| Crystal | Space group | Case | Theory | Remark | Highest zone-center phonon [cm-1] |
|---|---|---|---|---|---|
| LiEuSF | P4/nmm, no. 129 | - | HSE06 | without LO-TO splitting | 465 |
| VAu | P4/nmm | - | r2SCAN | without LO-TO splitting | 284 |
| Sn$_2$AlMgBa | I$\bar{4}$m2, no. 119 | +2.25% shear strain between [001] and [100] | r2SCAN | without LO-TO splitting | 245 |
| YHBrI | P63mc | +1% uniaxial strain along [0001] | HSE06+D3 | without LO-TO splitting | 1023 |